* HfNb2C2 (space group Immm), interstitial F: DFT-r2SCAN E_b of one added F atom 3.33 eV, relaxation volume Ω_rel of an interstitial fluorine atom 3.3 Å³, change in total magnetic moment of the cell on adding one F atom 0.00 Bohr magnetons
* CdSn2As2 (space group R-3m): RPBE (remark: on (0001)) double-layer capacitance (RPBE) 16.9 μF/cm², DFT-RPBE potential of zero charge (pzc) -0.60 V